Within r²SCAN+rVV10, GaLaSrS4 in P2_1/m, monoclinic is found to have a number of 3p electrons per sulfur atom in filled states of 4.8 and an occupied S 3p band center relative to the valence band maximum of -2.16 eV.

Within DFT-r2SCAN, AuSb in Cm, monoclinic is found to have a mean Bader charge on gold atoms of -0.44 e and a mean Bader charge on antimony atoms of 0.44 e.

Within DFT-r2SCAN, AcLaK2O4 in P2/m, monoclinic is found to have an elastic tensor component C44 of 23.7 GPa, an elastic tensor component C55 of 23.3 GPa, an elastic tensor component C66 of 50.3 GPa, an elastic tensor component C15 of 2.3 GPa, an elastic tensor component C25 of -1.9 GPa and an elastic tensor component C35 of 0.0 GPa.

LaAlO3 in P-1 was studied in DFT-r2SCAN, where its number of 2p electrons per oxygen atom in filled states equals 5.0 and its occupied O 2p band center relative to the valence band maximum equals -1.62 eV.

Tl2UOs3O12 in R-3m was studied in DFT-HSE06, where its calculated VBM–CBM gap equals 0.00 eV.

Within DFT-r2SCAN, Au2S in Cmcm is found to have an electron density-of-states effective mass of 0.45 m_0, an effective DOS Nc (T = 300 K) of 7.6e+18 cm^-3, an E_CB2 − E_CB1 of 0.62 eV, an effective mass (holes) of 0.74 m_0, a density of states effective mass of holes of 2.1 m_0 and a NV (300 K) of 7.6e+19 cm^-3.

Within DFT-HSE06, Mn5Co3O16 in Cm, monoclinic is found to have a maximum magnitude of the atomic-sphere moment μ(Mn) of 2.68 Bohr magnetons, a maximum magnitude of the atomic-sphere moment μ(Co) of 0.93 Bohr magnetons and a maximum magnitude of the atomic-sphere moment μ(O) of 0.11 Bohr magnetons.

Within DFT-r2SCAN, In6Ir4La in I-42m, tetragonal is found to have a B0 of 121 GPa.